First-principles data

Compound	Space group	System	Theory	Result
wurtzite MgO(10-10) surface	-	8.6 Å thick film	PBEsol	mean distance to the nearest neighbour 1.921 Å; distance between the film's outermost nuclei 6.529 Å; shortest distance between two atoms 1.886 Å
Zn5S2Se2Te(100) surface	I-4m2, tetragonal	4.0 Å thick film	PBE	mean distance to the nearest neighbour 2.357 Å; distance between the film's outermost nuclei 3.390 Å; shortest distance between two atoms 2.262 Å
TiGeSi	-	(010) film, thickness ≈ 9 Å, indices referred to the ordered cell, Pd substituted for the outermost Ge	PBEsol	mean distance to the nearest neighbour 2.537 Å; height between the outermost atoms 6.741 Å; distance from a replaced site to the nearest atom of the rest of the film 2.621 Å
Ta(111) surface	Im-3m, cubic	4.8 Å thick film	PBE	mean distance to the nearest neighbour 2.607 Å; distance between the film's outermost nuclei 3.366 Å; shortest distance between two atoms 2.548 Å
ZnTe(10-10) surface	P63mc, hexagonal	8.7 Å thick film	PBEsol	mean distance to the nearest neighbour 2.527 Å; distance between the film's outermost nuclei 7.958 Å; shortest distance between two atoms 2.388 Å
Bi2Sb2Se3STe2	Pm, monoclinic	sheet, layer number N = 1	PBE+D3(BJ)	mean distance to the nearest neighbour 2.841 Å; height between the outermost atoms 7.292 Å; lattice constant a 4.114 Å; lattice constant b 7.124 Å
AlNi	-	(11-20) film, approximately 8 Å thick, {110} in cubic notation, with indium replacing the outermost aluminum	PBE	mean distance to the nearest neighbour 2.466 Å; height between the outermost atoms 7.915 Å; distance from a replaced site to the nearest atom of the rest of the film 2.632 Å
MoWN2(11-20) surface	P63/mmc, hexagonal	5.6 Å thick film	LDA	mean distance to the nearest neighbour 2.058 Å; distance between the film's outermost nuclei 4.011 Å; shortest distance between two atoms 2.047 Å
HfSSe	P3m1	sheet, 5 layers	PBE+D3(BJ)	mean distance to the nearest neighbour 2.580 Å; height between the outermost atoms 26.74 Å; mean spacing of the layers 5.927 Å
α-Ti(0001) surface	P63/mmc, hexagonal	13.9 Å thick film	PBE	mean distance to the nearest neighbour 2.779 Å; distance between the film's outermost nuclei 11.40 Å; shortest distance between two atoms 2.746 Å
Pt2GeSi(100) surface	Pmn21, orthorhombic	7.2 Å thick film	PBEsol	mean distance to the nearest neighbour 2.408 Å; distance between the film's outermost nuclei 5.780 Å; shortest distance between two atoms 2.347 Å
Bi3Sr	-	(111) film, thickness of about 12 Å, with substitution of the outermost Bi by P	PBEsol	mean distance to the nearest neighbour 2.908 Å; height between the outermost atoms 8.449 Å; distance from a replaced site to the nearest atom of the rest of the film 3.052 Å